Computed values

Within r2SCAN+rVV10, the band of the rock of CH3 bonded to N (mixed with the rock of CH3 bonded to C; the lower in wavenumber of 2 such; 2 modes per cell) at the reacting site after the step Si-H* + Hf(NEtMe)4 → Si-NEtMe* + HfH(NEtMe)3 on (2×1)-reconstructed Si(100) surface with each dimer atom capped by a single H (1.2 nm² cell) (remark: the product may have lower forms) is found to have a harmonic wavenumber (intensity-weighted mean) of 1124 cm-1.

The C_O–S_O complex in m-hafnium dioxide (charge +4, at a 3-fold site of O, C1 symmetry, local vibrational mode: the highest of 3, mainly a stretch of O-C) was studied in PBEsol at r2SCAN's lattice (remark: its lab check passed, but had no case like this), where its harmonic wavenumber equals 1302 cm-1.

The band of the Si-O stretch of OH bonded to Si (mixed with the motion of the slab's own bonds; the lower in wavenumber of 2 such; one mode per cell) at the reacting site before the step O-H* + Si(nPr)Cl3 → O-Si(nPr)Cl2* + HCl on amorphous SiO2 with 4.1 OH per nm² (1.5 nm² cell) was studied in rev-vdW-DF2 (remark: such values missed their lab check in r2SCAN+rVV10; one small patch, and a learned potential made the glass; less sure, as it couples to atoms that were held), where its harmonic wavenumber equals 897 cm-1.

Within HSE06 at r2SCAN's lattice, Ge on Si's site next to interstitial H in 4H-SiC (P63mc) (4H polytype, charge +1, Cs symmetry, local vibrational mode: the highest of 2, mainly a stretch of C-H) is found to have a harmonic wavenumber of 2770 cm-1.

Within ωB97X-D3(BJ), gaseous MnO2F⁺ (quartet, rearranged, cation of: fluorodioxomanganese) is found to have a harmonic wavenumber (mode 1 of 6 in ascending order) of 39 cm-1, a harmonic wavenumber (mode 2 of 6 in ascending order) of 57 cm-1, a harmonic wavenumber (mode 3 of 6 in ascending order) of 75 cm-1, a harmonic wavenumber (mode 4 of 6 in ascending order) of 165 cm-1, a harmonic wavenumber (mode 5 of 6 in ascending order) of 759 cm-1 and a harmonic wavenumber (mode 6 of 6 in ascending order) of 1613 cm-1.

N on O's site next to a vacancy of Al in α-Al2O3 (R-3c) (charge +4, C1 symmetry, local vibrational mode: the 2nd highest of 3, mainly a stretch of O-N) was studied in DFT-r2SCAN (remark: its lab check passed, but had no case like this), where its harmonic wavenumber equals 1223 cm-1, its harmonic wavenumber (¹⁵N in place of ¹⁴N at the defect's N) equals 1197 cm-1 and its harmonic wavenumber (¹⁸O in place of ¹⁶O at an O 1.28 Å from the defect's N) equals 1208 cm-1.

The band of the scissor of NH2 bonded to Si (3 modes per cell) at the reacting site before the step N-H* + Hf(OMe)4 → N-Hf(OMe)3* + MeOH on (0001) face of beta-Si3N4 carrying 6.0 NH2 sites and 6.0 NH sites per nm² (1.5 nm² cell) was studied in DFT-PBEsol (remark: such values missed their lab check in r2SCAN+rVV10), where its harmonic wavenumber (intensity-weighted mean) equals 1444 cm-1.